Ir<sub>2</sub>VTi (Cmcm); DFT-r2SCAN; calculated density 14.01 g/cc; decomposition energy ΔE<sub>d</sub> (compound minus competing phases) -7 meV atom⁻¹; cohesive energy 6.70 eV per atom; density of states at the Fermi level 0.55 per eV per atom
fergusonite-type TaNdO<sub>4</sub>; DFT-r2SCAN; calculated density 8.11 g/cc; decomposition energy ΔE<sub>d</sub> (compound minus competing phases) -63 meV atom⁻¹
Pt<sub>2</sub>Ge<sub>3</sub> (Pnma); DFT-r2SCAN; calculated density 11.47 g/cc; decomposition energy ΔE<sub>d</sub> (compound minus competing phases) -26 meV atom⁻¹; cohesive energy 5.00 eV per atom; density of states at the Fermi level 0.21 per eV per atom
Rh<sub>4</sub>NbMg<sub>3</sub> (Pmmm); DFT-r2SCAN; calculated density 7.92 g/cc; decomposition energy ΔE<sub>d</sub> (compound minus competing phases) 34 meV atom⁻¹; cohesive energy 4.74 eV per atom; density of states at the Fermi level 0.38 per eV per atom